Simulation summary

Q: What does r²SCAN give for andalusite (Al<sub>2</sub>SiO<sub>5</sub>)?
A: The ρ<sub>calc</sub> is 3.15 g/cm³, the energy relative to competing phases is -5 meV per atom and the atomisation energy per atom is 6.46 eV atom⁻¹.
When it is measured, the density is 3.15 g/cm³ (andalusite, specific gravity of mineral).